Simulation summary

According to r²SCAN, Mg3Sc6O in R-3m has a near-Fermi-level density of states (DOS, window half-width ≈ 0.4 eV) of 1.228 states/eV per atom.
According to r²SCAN, Sn on the Al site in ScAgZnAl in F-43m (substituted fraction x = 1/8) has a near-Fermi-level density of states (DOS, window half-width ≈ 0.4 eV) of 0.324 states/eV per atom.
According to TASK, Au7Ag2In2 in C2/m has a near-Fermi-level density of states (DOS, window half-width ≈ 0.4 eV) of 0.275 states/eV per atom.
According to HSEsol, Ti2MoPt in P4/mmm has a near-Fermi-level density of states (DOS, window half-width ≈ 0.4 eV) of 0.485 states/eV per atom.
At the LDA level, Fe on the Ru site (site 5 of 7) in Ru7Co5 in P3m1 (Fe doping level: 14.3%) (remark: not the ground state) shows a near-Fermi-level density of states (DOS, window half-width ≈ 0.4 eV) of 1.268 states/eV per atom, a spin polarization ratio near the Fermi energy of -6.97 %, a net spin magnetization integrated over the cell of 7.786 μ_B and a maximum site-projected spin moment of 1.666 μ_B.
At the r²SCAN+D3(BJ)+SOC level, Br on the Se site (site 7 of 7) in Pt3ZrTeSe7 in P3m1 (substituted fraction x = 1/21) shows a near-Fermi-level density of states (DOS, window half-width ≈ 0.4 eV) of 0.291 states/eV per atom.
At the r²SCAN level, Ba2AgGa4Ge3 in C222 shows a near-Fermi-level density of states (DOS, window half-width ≈ 0.4 eV) of 0.325 states/eV per atom.
At the r²SCAN level, the neutral C vacancy (next to 4 Hf and 2 Ti) in HfTi2C3 in I4/mmm (30 atoms/cell) shows a near-Fermi-level density of states (DOS, window half-width ≈ 0.4 eV) of 0.169 states/eV per atom.
At the PBEsol level, Ni substituting for Au in Y2IrAuC in P4/mmm (12.5% Ni) shows a near-Fermi-level density of states (DOS, window half-width ≈ 0.4 eV) of 0.392 states/eV per atom.
According to r²SCAN, a neutral Y-on-In antisite in Y3PdAuAgIn3 in P3 (27-atom cell) has a near-Fermi-level density of states (DOS, window half-width ≈ 0.4 eV) of 0.467 states/eV per atom.
According to AM05, Pt2CuAl2 in P4/mbm has a near-Fermi-level density of states (DOS, window half-width ≈ 0.4 eV) of 0.246 states/eV per atom.
At the HISS level, LuPd2Si2 in I4/mmm shows a near-Fermi-level density of states (DOS, window half-width ≈ 0.4 eV) of 0.336 states/eV per atom.